vdW-DF2 predicts that Na₃AsS₂Se₂ [P2₁, no. 4] has a hole mass (harmonic mean over directions) of 1.013 m_e.
DFT-PBE predicts that CsCl-type caesium bromide has a bulk modulus of 12 GPa. When it is measured, the bulk modulus is 15.93 GPa (CsCl structure, 298 K, from single-crystal elastic constants).
DFT-PBEsol gives a neutral Rb interstitial (Rbᵢ) in Rb₃Cs₃Cl₃IBr₂ [Cmm2, no. 35] (supercell size: 36 atoms, reference: pure elements) a formation energy of 2.98 eV.
vdW-DF2 gives the neutral Si vacancy (V_Si) (site 3 of 3) in a sheet of Si₃H (32-atom simulation cell) (remark: doubtful) a work function of 4.96 eV.
DFT-PBEsol gives TaNb2C3 [Immm] a volume of 11.0 Å³ per atom.
PBEsol+D3 gives a (100) slab of β-NaFeO2-type zinc germanium dinitride (8.2 Å slab) (remark: doubtful: it includes the strain energy of another functional's geometry) a surface energy of 2.18 J/m².
SevenNet-0 (machine-learned potential) predicts that Cd₃Cu₃P₄ [P4̄3m, no. 215] has a formation energy of 0.05 eV per atom.
PW91 gives the neutral W vacancy (V_W) in AlWTiC [P3̄m1, no. 164] (supercell size: 32 atoms, reference: pure elements) (remark: doubtful: it includes the strain energy of another functional's geometry) a formation energy of 0.54 eV.
PBE+D3(BJ) predicts that a (110) slab of lithium zinc nitride [F4̄3m, no. 216] (5.2 Å slab) has an electron affinity of 3.31 eV.
hybrid DFT (HSE06) gives Sb3AsTa4O16 [P2] (remark: doubtful: the step to a band edge, which was taken from another method's bands, may not hold here) a calculated band gap of 4.19 eV.
PET-OMat-S (machine-learned potential) gives a (001) slab of NbPS [Immm, no. 71] (17.8 Å slab) a surface energy of 1.37 J/m².
SevenNet-l3i5+D3(BJ) (machine-learned potential) gives a two-dimensional structure of Pt₂SnHfS₈ a formation energy of -0.64 eV per atom.